Simulation summary

| compound | symmetry | method | result |
|---|---|---|---|
| Sr2Ru3O8 | C2/m | DFT (r2SCAN) | magnetic moment 0.00 Bohr magnetons per atom |
| C16H28Cu4I4N4O2S2 | P-1 | r2SCAN+rVV10 | conduction-band effective mass 2.20 mₑ |